Compound  Symmetry  System  Theory  Work function [eV]
ZrMoSi  Pnma  (100) surface, 13.9 Å film  HISS  2.86
CePtZn  Pnma  (001) surface, 4.0 Å film  r2SCAN+SOC  3.26
CoPt$_{2}$Ni$_{4}$(110) surface  C2/m  10.0-Å-thick slab  HISS  4.36
VPt8  -  (110) film, about 12 Å thick  HSE06 hybrid DFT  5.42
Hf$_{2}$PdCu(110) surface  P4/mmm  6.9-Å-thick slab  r2SCAN meta-GGA  3.98
Sr6RhGa2  P-62m  (10-10) surface, 22.9 Å film  HSE06 hybrid DFT  2.42
HfZr$_{2}$Cu(110) surface  P4/mmm  11.1-Å-thick slab  r2SCAN+D3(BJ)-ATM+SOC  3.84
IrAsTe  Pmn21  (100) surface, 17.7 Å film  r2SCAN meta-GGA  4.93
ZrNb$_{2}$VN$_{4}$(100) surface  Imm2  4.5-Å-thick slab  r2SCAN+SOC  3.82
Nb4VIr5  P4/mmm  (101) surface, 11.2 Å film  HISS  4.11
HfRuNiSi$_{2}$(100) surface  I$\bar{4}$m2  3.8-Å-thick slab  r2SCAN+rVV10  4.44
FeRh$_{2}$Co(100) surface  I$\bar{4}$m2  3.6-Å-thick slab  HSE06 hybrid DFT  4.30